Relaxed structures from a DFT study of these cases:
- Mo(CO)6 adsorbed on α-cristobalite SiO2(101) with 4.9 OCH3 per nm²
- the reaction Mo(CO)6 → Mo(CO)5* + CO on α-cristobalite SiO2(101) with 4.9 OCH3 per nm²

They can include metastable forms and reference structures, such as a clean host or a free molecule. Learned potentials proposed many of the starting structures, and made any amorphous part.

A slab (C8H32O64Si32), relaxed in r2SCAN+rVV10 with the first 40 atoms held:
136
Lattice="12.8567 0 0 -2.0524 12.6918 0 0 0 32.5" pbc="T T F"
H 7.08 2.814 6
H 3.353 5.987 6
H -0.375 9.16 6
H 8.755 12.333 6
H 1.73 0.184 6.474
H 10.859 3.357 6.474
H 7.132 6.53 6.474
H 3.405 9.703 6.474
O 5.86 1.102 7.332
O 2.133 4.275 7.332
O 11.262 7.448 7.332
O 7.535 10.621 7.332
Si 6.589 2.542 7.355
Si 2.862 5.715 7.355
Si -0.866 8.888 7.355
Si 8.264 12.061 7.355
Si 2.254 0.294 7.843
O 9.266 0.518 7.774
Si 11.383 3.467 7.843
O 5.539 3.691 7.774
Si 7.656 6.64 7.843
O 1.812 6.864 7.774
Si 3.929 9.813 7.843
O 10.942 10.037 7.774
O 0 2.816 7.898
O 9.129 5.989 7.898
O 5.402 9.162 7.898
O 1.675 12.335 7.898
Si 5.232 0.017 8.345
O 2.383 1.84 8.29
Si 1.505 3.19 8.345
O 11.512 5.013 8.29
Si 10.634 6.363 8.345
O 7.785 8.186 8.29
Si 6.907 9.536 8.345
O 4.058 11.358 8.29
O 7.806 2.577 8.414
O 4.078 5.75 8.414
O 0.351 8.923 8.414
O 9.48 12.096 8.414
Si 9.105 1.719 8.842
Si 5.377 4.89 8.843
Si 1.65 8.065 8.847
Si 10.776 11.238 8.841
O 10.407 2.675 8.865
O 6.678 5.848 8.865
O 2.952 9.022 8.866
O -0.774 12.19 8.867
O 5.272 0.643 9.837
O 1.538 3.829 9.829
O 10.674 7.005 9.827
O 6.923 10.166 9.837
O 8.915 1.112 10.322
O 5.185 4.268 10.319
O 1.467 7.472 10.337
O 10.55 10.634 10.319
Si 4.739 0.38 11.337
O 0.243 2.126 11.314
Si 0.991 3.557 11.322
O 9.335 5.325 11.296
Si 10.111 6.741 11.314
Si 6.389 9.912 11.341
O 1.94 11.638 11.341
O 5.62 8.492 11.352
O -0.044 4.715 11.75
O 9.089 7.913 11.731
Si 9.553 1.296 11.795
O 3.698 1.539 11.757
Si 5.818 4.434 11.797
Si 2.077 7.622 11.827
O -0.193 10.112 11.815
Si -1.661 10.787 11.788
O 5.366 11.081 11.782
O 11.014 0.615 11.871
O 7.287 3.769 11.881
O 3.55 6.973 11.918
O 9.717 2.859 12.171
O 5.963 5.996 12.176
O -1.498 12.339 12.205
Si 12.524 0.996 12.31
Si 8.798 4.181 12.297
Si 5.074 7.335 12.334
O 2.194 9.178 12.262
Si 1.295 10.521 12.299
O 5.951 0.422 12.402
O 2.216 3.6 12.374
O 11.327 6.768 12.377
O 7.62 9.956 12.385
O 8.561 0.58 12.839
Si 3.512 2.749 12.818
O 4.835 3.686 12.837
Si -0.235 5.916 12.82
O 1.088 6.852 12.845
Si 8.909 9.098 12.822
O 10.239 10.031 12.846
Si 5.226 12.294 12.85
O -0.252 1.578 13.82
O 8.889 4.765 13.805
O 1.265 11.138 13.801
O 5.185 7.86 13.859
H 3.91 10.121 14.131
O 3.226 2.23 14.322
O -0.524 5.389 14.32
O 8.641 8.546 14.314
O 5.131 11.804 14.38
H 0.629 3.699 14.709
H 9.799 6.863 14.711
H -0.338 10.201 14.741
H 4.295 0.504 14.758
H 10.138 3.454 14.827
H 6.613 6.65 14.765
C 0.048 0.762 14.95
C 9.179 3.964 14.947
C 0.728 10.4 14.892
C 4.314 10.771 14.909
H 10.263 12.531 14.945
H 1.112 0.513 14.956
H 5.175 2.026 15.042
C 5.618 7.058 14.954
H 1.252 9.448 15.021
C 4.199 1.537 15.101
H 8.393 3.222 15.117
C 0.452 4.701 15.103
H 1.397 5.252 15.121
H 4.917 6.238 15.139
C 9.625 7.87 15.094
H 10.572 8.418 15.094
H 3.489 11.212 15.472
H 4.926 10.162 15.576
H -0.195 1.331 15.847
H 9.235 4.628 15.81
H 5.659 7.698 15.835
H 0.85 10.998 15.796
H 3.86 1.546 16.137
H 0.064 4.627 16.119
H 9.251 7.811 16.116

A slab (C8H32O64Si32), relaxed in r2SCAN+rVV10 with the first 40 atoms held:
136
Lattice="12.8567 0 0 -2.0524 12.6918 0 0 0 32.5" pbc="T T F"
H 7.08 2.814 6
H 3.353 5.987 6
H -0.375 9.16 6
H 8.755 12.333 6
H 1.73 0.184 6.474
H 10.859 3.357 6.474
H 7.132 6.53 6.474
H 3.405 9.703 6.474
O 5.86 1.102 7.332
O 2.133 4.275 7.332
O 11.262 7.448 7.332
O 7.535 10.621 7.332
Si 6.589 2.542 7.355
Si 2.862 5.715 7.355
Si -0.866 8.888 7.355
Si 8.264 12.061 7.355
Si 2.254 0.295 7.843
O 9.267 0.518 7.774
Si 11.383 3.467 7.843
O 5.539 3.691 7.774
Si 7.656 6.64 7.843
O 1.812 6.864 7.774
Si 3.929 9.813 7.843
O 10.941 10.037 7.774
O 0 2.816 7.898
O 9.129 5.989 7.898
O 5.402 9.162 7.898
O 1.675 12.335 7.898
Si 5.232 0.017 8.345
O 2.383 1.84 8.29
Si 1.505 3.19 8.345
O 11.512 5.013 8.29
Si 10.634 6.363 8.345
O 7.785 8.186 8.29
Si 6.907 9.536 8.345
O 4.058 11.358 8.29
O 7.806 2.577 8.414
O 4.078 5.75 8.414
O 0.351 8.923 8.414
O 9.481 12.096 8.414
Si 9.103 1.717 8.842
Si 5.378 4.892 8.846
Si 1.646 8.064 8.841
Si 10.78 11.238 8.842
O 10.405 2.674 8.865
O 6.679 5.849 8.865
O 2.953 9.016 8.867
O -0.775 12.195 8.864
O 5.267 0.657 9.828
O 1.546 3.831 9.828
O 10.648 6.991 9.837
O 6.945 10.161 9.837
O 8.908 1.093 10.317
O 5.195 4.299 10.336
O 1.419 7.463 10.32
O 10.595 10.634 10.323
Si 4.717 0.381 11.319
O 0.197 2.15 11.286
Si 0.977 3.564 11.313
Si 10.112 6.741 11.341
O 5.663 8.465 11.344
Si 6.41 9.899 11.337
O 1.919 11.64 11.304
O 9.34 5.322 11.356
O 3.678 1.538 11.744
O -0.042 4.738 11.731
Si 9.54 1.26 11.794
Si 5.8 4.449 11.828
O 3.529 6.938 11.816
Si 2.061 7.613 11.791
O 9.092 7.912 11.778
Si -1.63 10.82 11.799
O 5.37 11.059 11.755
O 11.008 0.593 11.876
O 7.273 3.8 11.926
O -0.169 10.14 11.887
O 9.688 2.823 12.169
O 2.225 9.165 12.21
O -1.471 12.382 12.178
Si 12.517 1.012 12.294
Si 8.799 4.16 12.336
O 5.917 6.005 12.264
Si 5.017 7.348 12.301
Si 1.346 10.519 12.311
O 5.939 0.426 12.374
O 2.188 3.581 12.382
O 11.344 6.784 12.383
O 7.622 9.942 12.403
O 8.557 0.515 12.836
Si 3.49 2.735 12.819
O 4.807 3.678 12.841
Si -0.226 5.922 12.822
O 1.105 6.854 12.848
Si 8.95 9.124 12.849
O 10.231 10.104 12.841
Si 5.183 12.268 12.818
O -0.257 1.61 13.796
O 4.987 7.965 13.803
O 1.448 11.116 13.813
O 8.921 4.68 13.862
H 7.618 6.963 14.115
O 3.214 2.202 14.319
O -0.507 5.368 14.311
O 4.897 11.748 14.321
O 8.857 8.631 14.378
H 4.441 0.564 14.71
H 10.289 3.378 14.736
H 0.705 3.711 14.663
H 3.399 6.986 14.731
H 5.95 10.015 14.765
H 1.045 0.41 14.882
C 4.456 7.223 14.895
C 8.039 7.594 14.9
H 2.713 9.871 14.886
C 0.038 0.829 14.95
C 9.341 3.873 14.958
H 5.01 6.29 15.044
C 1.72 10.319 14.961
H 6.851 11.529 15.024
H 12.173 0.017 15.075
C 4.215 1.555 15.107
H 5.133 2.149 15.135
C 0.461 4.68 15.099
H 0.971 9.531 15.082
C 5.87 11.052 15.098
H 8.584 3.119 15.198
H 1.377 5.271 15.195
H 8.654 6.967 15.547
H 7.225 8.032 15.483
H -0.017 1.49 15.816
H 9.478 4.529 15.817
H 4.544 7.836 15.793
H 1.689 10.974 15.832
H 3.823 1.458 16.12
H 0.03 4.532 16.09
H 5.543 11.077 16.138

A slab (C13H32MoO69Si32), relaxed in r2SCAN+rVV10 with the first 40 atoms held:
147
Lattice="12.8567 0 0 -2.0524 12.6918 0 0 0 32.5" pbc="T T F"
H 7.08 2.814 6
H 3.353 5.987 6
H -0.375 9.16 6
H 8.755 12.333 6
H 1.73 0.184 6.474
H 10.859 3.357 6.474
H 7.132 6.53 6.474
H 3.405 9.703 6.474
O 5.86 1.102 7.332
O 2.133 4.275 7.332
O 11.262 7.448 7.332
O 7.535 10.621 7.332
Si 6.589 2.542 7.355
Si 2.862 5.715 7.355
Si -0.866 8.888 7.355
Si 8.264 12.061 7.355
Si 2.254 0.295 7.843
O 9.267 0.518 7.774
Si 11.383 3.467 7.843
O 5.539 3.691 7.774
Si 7.656 6.64 7.843
O 1.812 6.864 7.774
Si 3.929 9.813 7.843
O 10.941 10.037 7.774
O 0 2.816 7.898
O 9.129 5.989 7.898
O 5.402 9.162 7.898
O 1.675 12.335 7.898
Si 5.232 0.017 8.345
O 2.383 1.84 8.29
Si 1.505 3.19 8.345
O 11.512 5.013 8.29
Si 10.634 6.363 8.345
O 7.785 8.186 8.29
Si 6.907 9.536 8.345
O 4.058 11.358 8.29
O 7.806 2.577 8.414
O 4.078 5.75 8.414
O 0.351 8.923 8.414
O 9.481 12.096 8.414
Si 9.104 1.715 8.844
Si 5.377 4.892 8.843
Si 1.648 8.062 8.839
Si 10.782 11.241 8.847
O 10.402 2.677 8.864
O 6.68 5.851 8.865
O 2.952 9.017 8.866
O -0.773 12.195 8.863
O 5.256 0.681 9.812
O 1.539 3.843 9.824
O 10.637 6.968 9.846
O 6.933 10.176 9.835
O 8.923 1.065 10.309
O 5.193 4.3 10.33
O 1.435 7.43 10.308
O 10.619 10.669 10.35
Si 4.708 0.439 11.307
O 0.178 2.192 11.289
Si 0.968 3.601 11.315
Si 6.399 9.947 11.34
O 1.906 11.702 11.325
Si 10.129 6.772 11.363
O 5.677 8.504 11.375
O 9.33 5.381 11.501
O 3.674 1.604 11.717
O -0.036 4.794 11.732
Si 9.55 1.261 11.787
Si 5.813 4.467 11.813
O 3.557 6.955 11.832
Si 2.089 7.627 11.77
O 9.13 7.989 11.751
Si -1.605 10.886 11.826
O 5.362 11.099 11.775
O 11.02 0.604 11.901
O 7.28 3.806 11.9
O -0.154 10.197 11.942
O 9.713 2.837 12.091
O 2.257 9.196 12.096
O 5.956 6.028 12.223
O -1.458 12.443 12.219
O 5.951 0.515 12.329
Si 12.515 1.069 12.328
Si 5.046 7.363 12.315
Si 1.386 10.539 12.315
O 2.181 3.626 12.385
Si 8.795 4.13 12.372
O 11.371 6.858 12.387
O 7.634 10.016 12.389
O 8.547 0.554 12.837
Si 3.493 2.788 12.809
O 4.809 3.733 12.839
Si -0.203 5.979 12.826
Si 8.961 9.2 12.801
Si 5.159 12.331 12.817
O 1.13 6.906 12.851
O 10.238 10.169 12.868
H 7.851 6.881 13.616
O -0.272 1.712 13.805
O 5.055 7.945 13.83
O 1.58 11.026 13.842
O 8.859 4.467 13.95
O 3.234 2.245 14.305
O -0.51 5.445 14.314
O 8.785 8.614 14.334
O 4.759 11.837 14.296
C 8.274 7.275 14.537
H 3.102 9.789 14.521
H 10.431 3.284 14.645
H 4.346 0.527 14.69
H 0.761 3.855 14.748
H 6.252 10.421 14.673
H 3.462 7.027 14.81
C 2.139 10.183 14.849
H 0.347 0.047 14.9
C 9.436 3.617 14.945
H 9.095 6.64 14.859
C 4.54 7.182 14.921
C 0.249 1.128 14.999
H 5.032 6.206 14.986
C 4.214 1.54 15.073
H 5.173 2.064 15.054
H 8.801 2.746 15.12
H 1.466 9.355 15.081
H 1.231 1.552 15.201
C 0.451 4.816 15.161
C 5.499 11.022 15.19
O 8.331 12.536 15.177
H 1.33 5.454 15.288
H 7.497 7.318 15.298
C 8.641 11.499 15.556
H 4.809 10.347 15.694
H 2.277 10.787 15.745
H 12.422 1.353 15.818
H 4.728 7.738 15.839
O -0.603 10.55 15.781
H 9.514 4.197 15.865
C 11.167 10.204 15.887
H 5.983 11.649 15.94
H 3.853 1.494 16.1
H -0.019 4.66 16.131
Mo 9.246 9.714 16.339
C 7.388 9.307 17.08
C 9.948 7.977 17.172
O 6.386 9.111 17.606
O 10.37 7.044 17.684
C 9.576 10.624 18.036
O 9.77 11.172 19.031

A slab (C13H32MoO69Si32), relaxed in r2SCAN+rVV10 with the first 40 atoms held:
147
Lattice="12.8567 0 0 -2.0524 12.6918 0 0 0 32.5" pbc="T T F"
H 7.08 2.814 6
H 3.353 5.987 6
H -0.375 9.16 6
H 8.755 12.333 6
H 1.73 0.184 6.474
H 10.859 3.357 6.474
H 7.132 6.53 6.474
H 3.405 9.703 6.474
O 5.86 1.102 7.332
O 2.133 4.275 7.332
O 11.262 7.448 7.332
O 7.535 10.621 7.332
Si 6.589 2.542 7.355
Si 2.862 5.715 7.355
Si -0.866 8.888 7.355
Si 8.264 12.061 7.355
Si 2.254 0.294 7.843
O 9.266 0.518 7.774
Si 11.383 3.467 7.843
O 5.539 3.691 7.774
Si 7.656 6.64 7.843
O 1.812 6.864 7.774
Si 3.929 9.813 7.843
O 10.942 10.037 7.774
O 0 2.816 7.898
O 9.129 5.989 7.898
O 5.402 9.162 7.898
O 1.675 12.335 7.898
Si 5.232 0.017 8.345
O 2.383 1.84 8.29
Si 1.505 3.19 8.345
O 11.512 5.013 8.29
Si 10.634 6.363 8.345
O 7.785 8.186 8.29
Si 6.907 9.536 8.345
O 4.058 11.358 8.29
O 7.806 2.577 8.414
O 4.078 5.75 8.414
O 0.351 8.923 8.414
O 9.48 12.096 8.414
Si 9.106 1.717 8.838
Si 5.377 4.892 8.844
Si 1.648 8.063 8.841
Si 10.782 11.24 8.85
O 10.403 2.68 8.863
O 6.679 5.85 8.866
O 2.953 9.017 8.866
O -0.774 12.196 8.863
O 5.265 0.659 9.83
O 1.53 3.852 9.818
O 10.637 6.973 9.844
O 6.926 10.167 9.833
O 8.937 1.068 10.301
O 5.188 4.292 10.328
O 1.435 7.453 10.318
O 10.623 10.666 10.353
Si 4.713 0.424 11.329
O 0.183 2.198 11.297
Si 0.962 3.612 11.308
Si 6.402 9.963 11.344
O 1.9 11.692 11.343
Si 10.122 6.795 11.361
O 5.692 8.52 11.438
O 9.307 5.415 11.51
O 3.682 1.597 11.733
O -0.049 4.798 11.726
O 9.13 8.019 11.738
O 5.36 11.128 11.736
Si 9.559 1.298 11.774
Si 5.814 4.465 11.808
O 3.562 6.967 11.821
Si 2.091 7.634 11.782
Si -1.605 10.883 11.833
O 11.017 0.624 11.919
O 7.282 3.803 11.889
O -0.156 10.192 11.96
O 9.739 2.877 12.052
O 5.958 6.025 12.209
O 2.251 9.195 12.153
O -1.46 12.443 12.213
Si 12.521 1.072 12.335
Si 5.046 7.357 12.34
Si 1.38 10.542 12.347
O 5.929 0.477 12.391
O 2.192 3.653 12.356
Si 8.793 4.144 12.363
O 11.367 6.87 12.385
O 7.652 10.08 12.364
O 8.512 0.643 12.809
Si 3.487 2.802 12.799
O 4.817 3.727 12.841
Si -0.211 5.984 12.82
Si 8.946 9.225 12.792
Si 5.195 12.327 12.807
O 1.132 6.895 12.851
O 10.242 10.171 12.882
H 7.942 6.819 13.584
O -0.237 1.708 13.814
O 8.845 4.448 13.948
O 5.024 7.868 13.877
O 1.555 11.063 13.867
O 3.177 2.289 14.299
O -0.521 5.442 14.306
O 8.71 8.624 14.308
O 5.045 11.677 14.278
C 8.314 7.248 14.511
H 10.502 3.368 14.614
H 4.28 0.576 14.694
H 0.805 3.88 14.691
H 3.398 6.816 14.655
H 3.108 10.047 14.802
H 0.429 0.029 14.861
C 9.485 3.618 14.921
H 9.179 6.686 14.855
C 4.441 7.049 14.893
C 2.041 10.24 14.933
O 10.244 0.029 14.976
C 0.239 1.093 15.01
H 4.994 6.111 15.002
H 1.496 9.295 14.981
C 4.117 1.577 15.097
H 5.068 2.115 15.147
H 8.919 2.696 15.07
C 0.441 4.804 15.144
H 7.146 0.828 15.274
H 1.171 1.577 15.3
H 1.287 5.471 15.334
H 7.519 7.229 15.253
C 8.408 11.654 15.336
C 4.981 12.45 15.472
H 12.348 1.221 15.791
H 4.477 7.602 15.828
H 9.518 4.177 15.856
O -0.907 10.361 15.914
H 1.873 10.78 15.864
C 10.822 10.173 15.994
H 4.02 12.275 15.96
H 3.704 1.494 16.104
H -0.048 4.573 16.09
H 5.779 12.139 16.146
Mo 8.816 9.88 16.25
C 6.82 9.6 16.597
O 5.714 9.483 16.878
C 9.237 8.234 17.393
C 8.905 10.927 17.897
O 9.475 7.371 18.108
O 8.955 11.561 18.86

A slab (C8H32O64Si32), relaxed in r2SCAN+rVV10 with the first 40 atoms held:
136
Lattice="12.8567 0 0 -2.0524 12.6918 0 0 0 32.5" pbc="T T F"
H 7.08 2.814 6
H 3.353 5.987 6
H -0.375 9.16 6
H 8.755 12.333 6
H 1.73 0.184 6.474
H 10.859 3.357 6.474
H 7.132 6.53 6.474
H 3.405 9.703 6.474
O 5.86 1.102 7.332
O 2.133 4.275 7.332
O 11.262 7.448 7.332
O 7.535 10.621 7.332
Si 6.589 2.542 7.355
Si 2.862 5.715 7.355
Si -0.866 8.888 7.355
Si 8.264 12.061 7.355
Si 2.254 0.294 7.843
O 9.266 0.518 7.774
Si 11.383 3.467 7.843
O 5.539 3.691 7.774
Si 7.656 6.64 7.843
O 1.812 6.864 7.774
Si 3.929 9.813 7.843
O 10.942 10.037 7.774
O 0 2.816 7.898
O 9.129 5.989 7.898
O 5.402 9.162 7.898
O 1.675 12.335 7.898
Si 5.232 0.017 8.345
O 2.383 1.84 8.29
Si 1.505 3.19 8.345
O 11.512 5.013 8.29
Si 10.634 6.363 8.345
O 7.785 8.186 8.29
Si 6.907 9.536 8.345
O 4.058 11.358 8.29
O 7.806 2.577 8.414
O 4.078 5.75 8.414
O 0.351 8.923 8.414
O 9.48 12.096 8.414
Si 9.104 1.718 8.844
Si 5.377 4.892 8.845
Si 1.65 8.064 8.845
Si 10.779 11.238 8.845
O 10.407 2.674 8.866
O 6.679 5.848 8.865
O 2.952 9.02 8.865
O -0.775 12.194 8.865
O 5.26 0.653 9.831
O 1.532 3.826 9.831
O 10.661 6.998 9.831
O 6.935 10.173 9.831
O 8.906 1.114 10.326
O 5.183 4.29 10.329
O 1.456 7.463 10.329
O 10.585 10.638 10.329
Si 4.688 0.402 11.318
O 0.186 2.157 11.315
Si 0.961 3.576 11.318
O 9.316 5.331 11.32
Si 10.091 6.749 11.319
O 5.59 8.502 11.313
Si 6.363 9.921 11.318
O 1.86 11.676 11.314
O 3.668 1.583 11.723
O -0.059 4.757 11.724
O 9.07 7.929 11.724
O 5.342 11.1 11.725
Si 9.515 1.289 11.813
Si 5.79 4.465 11.816
Si 2.062 7.638 11.817
Si -1.666 10.812 11.818
O 10.979 0.618 11.914
O 7.255 3.797 11.923
O 3.528 6.971 11.924
O -0.201 10.145 11.924
O 9.665 2.85 12.2
O 5.936 6.026 12.207
O 2.208 9.199 12.207
O -1.522 12.373 12.212
Si 12.494 1.023 12.321
Si 8.773 4.192 12.325
Si 5.046 7.369 12.324
Si 1.317 10.542 12.324
O 5.897 0.437 12.388
O 2.171 3.611 12.388
O 11.302 6.786 12.388
O 7.573 9.958 12.388
O 8.516 0.547 12.843
Si 3.478 2.768 12.813
O 4.79 3.72 12.843
Si -0.249 5.942 12.814
O 1.064 6.893 12.845
Si 8.879 9.114 12.813
O 10.191 10.067 12.844
Si 5.152 12.287 12.814
O 12.592 1.621 13.824
O 8.886 4.773 13.833
O 5.159 7.963 13.827
O 1.43 11.135 13.828
O 3.205 2.218 14.308
O -0.524 5.391 14.308
O 8.604 8.566 14.308
O 4.879 11.738 14.309
H 4.383 0.555 14.724
H 0.66 3.729 14.72
H 9.776 6.896 14.721
H 6.11 10.105 14.705
H 10.162 3.481 14.843
H 0.973 0.382 14.936
H 6.433 6.689 14.861
H 2.698 9.853 14.859
H 12.089 0.005 15.047
C -0.031 0.811 14.972
C 9.192 3.969 14.968
C 5.458 7.169 14.97
C 1.727 10.34 14.971
C 4.199 1.564 15.095
H 5.138 2.125 15.085
H 8.421 3.21 15.132
C 0.469 4.735 15.096
H 1.405 5.302 15.096
H 4.692 6.403 15.129
C 9.596 7.906 15.094
H 10.537 8.464 15.086
H 0.955 9.582 15.135
C 5.88 11.097 15.098
H 6.797 11.694 15.126
H 9.233 4.627 15.836
H 5.483 7.833 15.835
H 1.76 11.006 15.835
H -0.117 1.451 15.851
H 3.827 1.514 16.118
H 0.09 4.676 16.117
H 9.223 7.854 16.117
H 5.488 11.003 16.111

A slab (C14H32MoO70Si32), relaxed in r2SCAN+rVV10 with the first 40 atoms held:
149
Lattice="12.8567 0 0 -2.0524 12.6918 0 0 0 32.5" pbc="T T F"
H 7.08 2.814 6
H 3.353 5.987 6
H -0.375 9.16 6
H 8.755 12.333 6
H 1.73 0.184 6.474
H 10.859 3.357 6.474
H 7.132 6.53 6.474
H 3.405 9.703 6.474
O 5.86 1.102 7.332
O 2.133 4.275 7.332
O 11.262 7.448 7.332
O 7.535 10.621 7.332
Si 6.589 2.542 7.355
Si 2.862 5.715 7.355
Si -0.866 8.888 7.355
Si 8.264 12.061 7.355
Si 2.254 0.294 7.843
O 9.266 0.518 7.774
Si 11.383 3.467 7.843
O 5.539 3.691 7.774
Si 7.656 6.64 7.843
O 1.812 6.864 7.774
Si 3.929 9.813 7.843
O 10.942 10.037 7.774
O 0 2.816 7.898
O 9.129 5.989 7.898
O 5.402 9.162 7.898
O 1.675 12.335 7.898
Si 5.232 0.017 8.345
O 2.383 1.84 8.29
Si 1.505 3.19 8.345
O 11.512 5.013 8.29
Si 10.634 6.363 8.345
O 7.785 8.186 8.29
Si 6.907 9.536 8.345
O 4.058 11.358 8.29
O 7.806 2.577 8.414
O 4.078 5.75 8.414
O 0.351 8.923 8.414
O 9.48 12.096 8.414
Si 9.105 1.72 8.845
Si 5.377 4.891 8.848
Si 1.65 8.064 8.845
Si 10.779 11.238 8.847
O 10.408 2.676 8.864
O 6.679 5.848 8.865
O 2.952 9.021 8.865
O -0.774 12.192 8.867
O 5.252 0.648 9.834
O 1.533 3.817 9.829
O 10.666 7.007 9.828
O 6.923 10.181 9.827
O 8.91 1.132 10.332
O 5.189 4.293 10.335
O 1.456 7.462 10.328
O 10.588 10.644 10.339
Si 4.694 0.39 11.327
O 0.223 2.115 11.33
Si 0.968 3.547 11.314
O 9.339 5.285 11.266
Si 10.105 6.703 11.306
O 5.604 8.464 11.274
Si 6.352 9.893 11.308
O 1.87 11.659 11.321
O -0.068 4.719 11.705
O 9.056 7.855 11.743
Si 9.514 1.297 11.824
O 3.669 1.561 11.75
Si 5.79 4.457 11.829
Si 2.064 7.624 11.817
Si -1.66 10.804 11.828
O 5.327 11.052 11.753
O 10.982 0.639 11.908
O 7.259 3.795 11.937
O 3.531 6.961 11.921
O -0.196 10.141 11.938
O 9.66 2.851 12.247
O 5.93 6.014 12.235
O 2.202 9.181 12.223
Si 8.778 4.199 12.322
Si 5.048 7.366 12.323
O 7.592 9.923 12.348
Si 1.327 10.533 12.34
O -1.548 12.347 12.272
O 5.913 0.421 12.386
Si 12.489 1.017 12.361
O 2.188 3.625 12.368
O 11.309 6.746 12.379
O 8.495 0.556 12.826
Si 3.474 2.765 12.817
Si -0.237 5.899 12.798
O 1.065 6.861 12.833
Si 8.888 9.085 12.759
O 10.207 10.002 12.841
Si 5.167 12.256 12.817
O 4.8 3.695 12.852
O 12.583 1.637 13.847
O 8.907 4.876 13.789
O 5.181 8.026 13.786
O 1.439 11.129 13.84
O 3.143 2.247 14.31
O -0.511 5.343 14.289
O 8.558 8.53 14.283
O 4.976 11.638 14.298
H 11.181 8.502 14.61
O 8.321 11.876 14.635
H 4.357 0.605 14.7
H 0.78 3.766 14.708
H 5.975 6.44 14.88
H 10.693 6.845 14.915
H -1.66 12.627 14.859
C 0.119 0.976 15.047
H 9.928 3.53 15
C 9.004 4.113 14.991
C 5.368 7.339 15.018
H 2.782 10.003 14.953
C 1.745 10.343 14.992
C 4.071 1.562 15.143
H 8.149 3.44 15.101
C 0.488 4.736 15.111
H 1.08 9.477 15.07
H 6.883 0.827 15.21
H 1.37 5.378 15.185
H 4.963 2.174 15.308
C 10.641 7.864 15.309
H 4.401 7.061 15.447
C 9.207 8.242 15.402
H 0.986 1.495 15.458
C 4.996 12.467 15.456
C 8.372 11.277 15.613
H 5.888 8.01 15.7
H 12.152 1.011 15.761
H 9.009 4.811 15.829
H 1.595 10.971 15.869
H 5.959 12.378 15.961
H 3.587 1.379 16.102
H 0.058 4.6 16.103
H 4.209 12.134 16.134
H 11.095 7.885 16.296
O 8.582 8.224 16.457
O -1.158 10.88 17.134
C 10.579 10.639 17.226
Mo 8.575 10.356 17.41
C 6.537 10.165 17.642
O 5.406 10.107 17.803
C 8.477 12.124 18.22
O 10.473 0.495 18.672
C 8.873 9.536 19.277
O 9.056 9.154 20.338
